Calculated properties

ordered Cs₀.₅K₀.₅MgSb₀.₇₅As₀.₂₅ (I4mm) by HSE06 hybrid DFT => calculated electronic band gap 1.59 eV
Mn₃Fe₃Co₂Pd₂ (P4mm) by PET-OMat-S (machine-learned potential) => volume 12.7 Å³ per atom
Y₆IrO₁₂ (R-3) by GGA-PBEsol (remark: doubtful) => effective mass of electrons 1.88 m₀
Sc₄Ag₂CuAl (R-3m) by SevenNet-0 (machine-learned potential) => bulk modulus B_0 78 GPa
Zr₅Sn₂C₃ (R-3m) by PET-OMAD-S (machine-learned potential) => elastic stiffness coefficient c44 86.27 GPa, ν (Hill average) 0.237, longitudinal wave speed c_L in a polycrystal 5.798 km/s, v_t (polycrystal) 3.403 km/s, Debye temperature Θ_D from the average sound velocity 439.9 K
Sr₄Rh₃P (Pmm2) by GGA-PBEsol => DOS near E_F (about ±0.2 eV) 0.700 states/eV per atom, Hill shear modulus 20.80 GPa, E_Hill 54.47 GPa, ν (Hill average) 0.309, longitudinal wave speed c_L in a polycrystal 3.704 km/s, v_t (polycrystal) 1.947 km/s
CuV2O6 (Amm2) by GGA-PBEsol (remark: without LO-TO splitting) => ω_max(Γ) 1058 1/cm
Al₃BAs₃Sb (Amm2), under uniaxial strain of -3% in the [001] direction, other dimensions fixed by r2SCANh => calculated minimum direct energy gap 1.480 eV